Q: What does r2SCAN give for the coherent twin boundary on (111) in BeSe [F-43m] (a rotation twin) (remark: not checked against measurements)?
A: The planar fault energy is 17.6 mJ/m² and the unrelaxed fault energy is 18.5 mJ/m².